First-principles data

Calculations on SrV(AsO4)2 (space group C2/m) with r2SCAN+U yield a bulk over shear modulus of 1.42, a longitudinal sound speed of 5.42 km/s, a transverse sound speed of 3.27 km/s, a mean sound speed of 3.62 km/s, a Debye temperature of 452 K and a minimum lattice thermal conductivity of 1.2 W/(m K).
With DFT (r2SCAN), we obtain for Co1 Pd1 Rh1 Ta1 (space group Pmmm) (remark: metallic, and in good metals electrons carry most of the heat) a bulk over shear modulus of 1.92, a longitudinal sound speed of 5.48 km/s, a transverse sound speed of 3.04 km/s, a mean sound speed of 3.38 km/s, a Debye temperature of 418 K and a minimum lattice thermal conductivity of 1.1 W/(m K).
Calculations on Ti3GaC (space group Cmmm) with DFT (r2SCAN) (remark: metallic, and in good metals electrons carry most of the heat) yield a bulk over shear modulus of 1.82, a longitudinal sound speed of 7.03 km/s, a transverse sound speed of 3.96 km/s, a mean sound speed of 4.40 km/s, a Debye temperature of 539 K and a minimum lattice thermal conductivity of 1.4 W/(m K).
With DFT (r2SCAN), we obtain for Co1 Mn3 Ta2 (space group R3̄m) (remark: metallic, and in good metals electrons carry most of the heat) a bulk over shear modulus of 1.45, a longitudinal sound speed of 5.50 km/s, a transverse sound speed of 3.30 km/s, a mean sound speed of 3.65 km/s, a Debye temperature of 453 K and a minimum lattice thermal conductivity of 1.2 W/(m K).